Calculated properties

PET-MAD-S 1.6 (machine-learned potential) run on TiPtAu (space group #107) (remark: without LO-TO splitting) finished: ω_max(Γ) = 212 cm-1
PBEsol run on Pt₃Pd (space group #194) (remark: without LO-TO splitting) finished: ω_max(Γ) = 213 cm-1
MACE-MPA-0 (machine-learned potential) run on Y₃Co₂Sn₃ (space group #12) (remark: without LO-TO splitting) finished: ω_max(Γ) = 236 cm-1
PBEsol run on IrCu3Al6 (space group P3m1) (remark: without LO-TO splitting) finished: ω_max(Γ) = 387 cm-1
PET-OMat-S (machine-learned potential) run on SrPd₄Bi₂ (space group #136) (remark: without LO-TO splitting) finished: ω_max(Γ) = 160 cm-1
PET-OMat-S (machine-learned potential) run on Ni₅Si (space group #65) (remark: without LO-TO splitting) finished: ω_max(Γ) = 319 cm-1
PET-OMat-S (machine-learned potential) run on Y₃PS₂ (space group #164) (remark: without LO-TO splitting) finished: ω_max(Γ) = 297 cm-1
PBEsol run on CaMgSb (space group #139) (remark: without LO-TO splitting) finished: ω_max(Γ) = 245 cm-1
SevenNet-0 (machine-learned potential) run on Sr2ScBiO6 (space group R-3) (remark: without LO-TO splitting) finished: ω_max(Γ) = 651 cm-1
PBEsol run on CoAgAl₂ (space group #225) (remark: without LO-TO splitting) finished: ω_max(Γ) = 292 cm-1
r2SCAN run on BaSr4Ca8 (space group C2/m) (remark: without LO-TO splitting) finished: ω_max(Γ) = 140 cm-1
MACE-MPA-0 (machine-learned potential) run on Sr₂RuCuO₆ (space group #87) (remark: without LO-TO splitting) finished: ω_max(Γ) = 591 cm-1